Calculated properties

Task: estimate the PBE+D3(BJ) result for SbScSe2Te (R3m).
Answer: electron effective mass m* 0.54 mₑ

Task: estimate the PBEsol result for hexagonal Nb2MoN3 (P-6m2, No. 187).
Answer: formation energy from the elements -1.01 eV/atom